First-principles data

[DFT-r2SCAN] SrSi₇N₁₀ (space group Pc, monoclinic) (remark: signs depend on the cell's orientation): nonlinear optical coefficient d11 = -0.21 pm/V, nonlinear optical coefficient d33 = 0.06 pm/V
[r2SCAN+rVV10 shifted to the HSE06 gap] KBa₄Cl₁₀ (space group C2/m, monoclinic): α_dir(589 nm) = 4.7 per μm